DFT results

1. La6RhCo (R-3), Ni substituting for Rh, 1-in-4 replacement: HSEsol DOS within ~0.4 eV of EF 0.861 states/eV per atom
2. TaNb2WP4 (Pmm2), neutral N interstitial, 32-atom cell: HSE (remark: doubtful: the average over energy may be far from the value at the Fermi level itself, and can even change the other way) DOS within ~0.4 eV of EF 0.266 states/eV per atom
3. MnRu4Ir (Pm): GGA-PBEsol DOS within ~0.4 eV of EF 1.058 states/eV per atom, spin polarisation near the Fermi level 1.97 %, largest on-site spin moment 1.620 Bohr magnetons, energy relative to the composition-weighted average of MnIr5 and MnRu5 in their P2/m forms -24.02 meV per atom
4. CaCu2AsP (P3m1): r²SCAN DOS within ~0.4 eV of EF 0.582 states/eV per atom
5. IrIn2BiO8 (Cmmm): optB88-vdW (remark: not the ground state) DOS within ~0.4 eV of EF 0.298 states/eV per atom, spin polarisation near the Fermi level 13.25 %, largest on-site spin moment 0.643 Bohr magnetons
6. Ca2AuGe2 (C2/m): WC DOS within ~0.4 eV of EF 0.300 states/eV per atom
7. Si5C (Cmc21), neutral F interstitial, 60-atom host supercell: BEEF-vdW DOS within ~0.4 eV of EF 0.094 states/eV per atom
8. RhNi3Cu3 (Cm): r²SCAN DOS within ~0.4 eV of EF 0.813 states/eV per atom, spin polarisation near the Fermi level -52.56 %, largest on-site spin moment 0.852 Bohr magnetons
9. Ti6MoCo5 (Cmmm): HISS DOS within ~0.4 eV of EF 0.474 states/eV per atom
10. ZrTi4Ir (C2/m), Hf substituting for Ti (13-fold site), 1 in 24: HSE DOS within ~0.4 eV of EF 0.614 states/eV per atom
11. Ca2Pd3AgSb4 (P-4m2): HSE DOS within ~0.4 eV of EF 0.329 states/eV per atom
12. L10 NiPt, Cr substituting for Pt, 1-in-16 replacement: r²SCAN DOS within ~0.4 eV of EF 1.008 states/eV per atom, spin polarisation near the Fermi level -42.92 %, total magnetic moment per cell 22.94 Bohr magnetons, largest on-site spin moment 3.077 Bohr magnetons
13. NbMoS3Se (Cm): rVV10 DOS within ~0.4 eV of EF 0.420 states/eV per atom, spin polarisation near the Fermi level 0.72 %, largest on-site spin moment 0.167 Bohr magnetons
14. CrNi2 (I4/mmm), neutral Ni-on-Cr antisite, 27-atom cell: GGA-PBEsol DOS within ~0.4 eV of EF 1.239 states/eV per atom
15. MgPt5Pd2 (C2/m), In substituting for Pd, 1-in-8 replacement: GGA-PBEsol DOS within ~0.4 eV of EF 0.864 states/eV per atom
16. Ca2MnAlO5 (Cm), Si substituting for Al, 1 in 4: GGA-PBEsol DOS within ~0.4 eV of EF 0.077 states/eV per atom, spin polarisation near the Fermi level -5.70 %, total magnetic moment per cell 16.82 Bohr magnetons, largest on-site spin moment 3.424 Bohr magnetons
17. WCr2 (Fd-3m): MS-B86bl DOS within ~0.4 eV of EF 1.193 states/eV per atom
18. Ti4C2AsSe (P-6m2): LDA DOS within ~0.4 eV of EF 0.490 states/eV per atom
19. BaCoSi (P4/nmm): GGA-PBEsol DOS within ~0.4 eV of EF 0.725 states/eV per atom, spin polarisation near the Fermi level -1.90 %, largest on-site spin moment 0.022 Bohr magnetons
20. Sn6Ge5Si (P3m1), Ga substituting for Ge (site 2 of 5), 1 in 15: LDA DOS within ~0.4 eV of EF 0.129 states/eV per atom
21. ZrTaS2Te2 (P3m1): r2SCAN+rVV10 DOS within ~0.4 eV of EF 0.453 states/eV per atom
22. LaW2Si2C (P4/mmm), Al substituting for Si, 1-in-8 replacement: GGA-PBEsol DOS within ~0.4 eV of EF 0.456 states/eV per atom
23. Cr3Si-type V3Ni, W substituting for Ni, 1-in-8 replacement: r²SCAN DOS within ~0.4 eV of EF 1.151 states/eV per atom
24. Pd3Te8 (R-3): r2SCAN+SOC DOS within ~0.4 eV of EF 0.506 states/eV per atom